DFT results

Within PBE+U, scheelite-type CaMoO4 (I41/a) (remark: the highest polar mode's) is found to have a TO phonon at Γ of 773 cm⁻¹.
Within rev-vdW-DF2, zinc-blende CdTe (#216) is found to have a TO phonon at Γ of 136 cm⁻¹. Experiment gives it a zone-centre TO phonon of 140 cm⁻¹ (single crystal, 293 K, polished on pitch, infrared reflectivity).
Within r2SCAN meta-GGA, beta-Cs2SO4 (remark: the highest polar mode's) is found to have a TO phonon at Γ of 1132 cm⁻¹.
Within HSEsol, pyrochlore Y2Ti2O7 (#227) (remark: the highest polar mode's) is found to have a TO phonon at Γ of 563 cm⁻¹.